{"compound": "BiHBrI", "space_group": "P3m1", "method": "SevenNet-0+D3(BJ) (machine-learned potential)", "remark": "without LO-TO splitting", "highest optical phonon frequency at Γ [cm⁻¹]": 740}
{"compound": "LaFeSnN (lanthanum iron tin nitride)", "space_group": "P4/nmm", "system": "opposite spins on successive (001) layers", "method": "DFT (PBEsol)", "calculated band-gap energy [eV]": 0.0}
{"compound": "NiAgIn2 intermetallic", "space_group": "P2_1/m", "method": "DFT (PBEsol)", "Debye temperature from elastic constants [K]": 191.4}
{"compound": "SbSeCl", "space_group": "C2", "method": "rVV10", "volume per atom [A^3/atom]": 29}
{"compound": "GeSi5N8", "space_group": "I-4", "method": "DFT (PBEsol)", "lowest ω_opt(Γ) (< 0 if imaginary) [cm⁻¹]": 217.4, "mean electronic dielectric constant ε_∞": 4.881, "mean long-wavelength refractive index": 2.209, "double refraction (n_e − n_o)": 0.000}
{"compound": "2H-tantalum disulphide", "space_group": "P6_3/mmc", "system": "(0001) plane strained biaxially by +1%, remaining dimensions unchanged", "method": "rVV10", "DOS near E_F (about ±0.2 eV) [states/eV per atom]": 0.860, "elastic strain energy [meV per atom]": 3.267, "average of the two in-plane principal stresses (tension taken as positive) [GPa]": 2.445}
{"compound": "Hf3ZnO (hafnium zinc oxide)", "space_group": "Cmcm", "method": "r2SCAN meta-GGA", "DOS near E_F (about ±0.2 eV) [states/eV per atom]": 0.515}
{"compound": "Hg3Zn4S3Te4", "space_group": "R3m", "method": "r2SCAN meta-GGA", "a [angstrom]": 4.243, "c lattice constant [angstrom]": 73.77, "mass density [g/cm³]": 6.365, "mean nearest-neighbour (NN) spacing [angstrom]": 2.532}
{"compound": "LaCuPO", "space_group": "R-3m", "method": "MACE-MPA-0 (machine-learned potential)", "lowest ω_opt(Γ) (< 0 if imaginary) [cm⁻¹]": 75.05}
{"compound": "GaAl3P3As", "space_group": "R3m", "method": "DFT-LDA", "orientationally averaged effective hole mass (harmonic average) [m_e]": 0.285, "Hill-averaged shear modulus G_H [GPa]": 48.91, "Young's modulus (Voigt–Reuss–Hill average) [GPa]": 123.1, "elastic stiffness c11 [GPa]": 159.3, "elastic stiffness c12 [GPa]": 52.78}
{"compound": "Rb3MnFe2F9", "space_group": "P4/mmm", "method": "PBE+U", "a [angstrom]": 4.303, "c lattice constant [angstrom]": 12.60}
{"compound": "Ca2Ni3As (calcium nickel arsenide)", "space_group": "R-3m", "method": "PET-MAD-S 1.6 (machine-learned potential)", "volume per atom [A^3/atom]": 16}